DFT results

formula & space group & case & functional & remark & result & measured \\
\hline
AlGaIn3As5 & Imm2 & - & PBEsol & - & Debye temperature ΘD from the average sound velocity 273.0 K & - \\
La3SbBiAs & C2/c & at 1.5 GPa & PET-MAD-S 1.6 (machine-learned potential) & - & mean atomic volume 32.6 Å3/atom & - \\
W4La2Si3GeC2 & I4mm & - & PBEsol & - & mean atomic volume 16.2 Å3/atom & - \\
Zn3Pd3ZrMg5 & Imm2 & - & HSE06 & - & heat of formation -0.46 eV per atom & - \\
Rb2YBiTe4 & P2/m & - & PET-OMat-S (machine-learned potential) & - & bulk elastic modulus 26 GPa & - \\
Bi2ZrCa & R-3m & uniaxial strain ∥ [1-100]: +2.4% & PBEsol & - & mean atomic volume 29.1 Å3/atom & - \\
HgLi2Br4 & I-42m & 0.5 GPa & HSE06 & - & calculated electronic band gap 3.42 eV & - \\
Pb5SnS2Te4 & Pm & -1.2% biaxial strain in the (100) plane & PET-OMAD-S (machine-learned potential) & - & E_strain 1.378 meV per atom; average in-plane normal stress (+ tensile, − compressive) -0.601 GPa & - \\
CdAg2SiTe4 & I-42m & constrained to the Ag2ZnSiTe4 lattice & r²SCAN & - & average nearest-neighbor distance 2.604 Å; avg. NN distance at the Cd site (4 neighbors) 2.809 Å & - \\
Pt4Ir & I4/m & - & MACE-MPA-0 (machine-learned potential) & - & mean atomic volume 15.3 Å3/atom & - \\
CaLi2GeSe2S2 & Fmm2 & - & PET-OMAD-S (machine-learned potential) & - & Voigt–Reuss–Hill shear modulus 18.92 GPa; VRH-averaged elastic modulus E 48.28 GPa; νH 0.276; polycrystalline longitudinal sound velocity 4.162 km s⁻¹; transverse acoustic velocity vT in polycrystalline form 2.316 km s⁻¹; Debye temperature ΘD from the average sound velocity 280.5 K & - \\
Mg3Al2O6 & R3m & - & PBEsol & without LO-TO splitting & highest phonon wavenumber at q = 0 (without LO–TO splitting) 738 1/cm & - \\
Ti2Si2TeSe & P4mm & - & r²SCAN & doubtful: it relaxed to a cell whose proportions differ from the given one's by over 8% & C33 26.99 GPa; C44 27.83 GPa; νH 0.174; polycrystalline longitudinal sound velocity 4.504 km s⁻¹; transverse acoustic velocity vT in polycrystalline form 2.830 km s⁻¹; Debye temperature ΘD from the average sound velocity 347.5 K & - \\
CoTa2 & I4/mcm & -2% (110) biaxial strain & PBEsol & - & calculated electronic band gap 0.00 eV & unstrained CoTa2 (C16, I4/mcm): band gap = 0 eV (a metal, no gap) \\
SnCa2F8 & C2/m & - & PBEsol & without LO-TO splitting & highest phonon wavenumber at q = 0 (without LO–TO splitting) 604 1/cm & - \\
PtAg2In & I-4m2 & - & AM05 & - & electronic DOS in a window of about ±0.2 eV centered on the Fermi energy 0.328 states/eV per atom; average vF 10.87 10⁵ m/s & - \\
BiNa2Rb & Fm-3m & - & PBEsol & - & heat of formation -0.38 eV per atom & - \\
CoRhCaP2 & I-4m2 & +3% shear, axes [110] and [001] & r²SCAN & - & electronic DOS in a window of about ±0.2 eV centered on the Fermi energy 0.448 states/eV per atom; spin polarization near the Fermi level 24.83 %; highest spin moment of any atom 1.107 μB; E_strain 3.652 meV per atom; τ_shear 2.619 GPa & - \\
silver thiophosphate & I-42m & - & HSE06 & doubtful: it includes the strain energy of another functional's geometry & heat of formation -0.27 eV per atom & - \\
Al5GaAg & P4/mmm & - & HSE06 & doubtful & electronic DOS in a window of about ±0.2 eV centered on the Fermi energy 0.349 states/eV per atom & - \\
InLu3Mg2 & P-3m1 & - & HSE06 & - & bulk elastic modulus 52 GPa & - \\
Al2HgSe2Te2 & C2 & - & PBEsol & - & mean atomic volume 28.5 Å3/atom & - \\
SrHOI & P63mc & - & PBEsol & - & heat of formation -1.96 eV per atom & - \\
Sn2Be2PAs3 & C2 & +1.5% (001) biaxial strain & rMS-RPBEl & - & calculated lowest direct bandgap 1.096 eV & - \\
AlTlLi2Se4 & I-4 & - & PET-OMAD-S (machine-learned potential) & - & Voigt–Reuss–Hill shear modulus 13.81 GPa; VRH-averaged elastic modulus E 36.43 GPa; C11 43.84 GPa; C12 24.71 GPa; C13 29.64 GPa; C33 49.15 GPa & - \\
eta-Sn4Au & Ccce & - & optB88-vdW & without LO-TO splitting & highest phonon wavenumber at q = 0 (without LO–TO splitting) 133 1/cm & - \\
NiCu3La6 & Amm2 & - & PBEsol & - & mean atomic volume 24.8 Å3/atom & - \\
InRu2Fe & R-3m & - & MACE-MPA-0 (machine-learned potential) & - & heat of formation 0.16 eV per atom & - \\
Mg2LaHgP3 & P63/mmc & -1.2% uniaxial strain along [11-20] & PBEsol & - & E_strain 0.730 meV per atom; σ (uniaxial, tension positive) -1.045 GPa & - \\
InZr3 & Pm-3n & - & PBEsol & - & νH 0.288; polycrystalline longitudinal sound velocity 4.854 km s⁻¹; transverse acoustic velocity vT in polycrystalline form 2.650 km s⁻¹; Debye temperature ΘD from the average sound velocity 315.7 K & - \\
Al4AsSb3 & Amm2 & - & HSE06 & - & calculated lowest direct bandgap 1.167 eV & - \\
SnBa4SiO8 & Pm & - & r²SCAN+rVV10 & - & heat of formation -2.83 eV per atom & - \\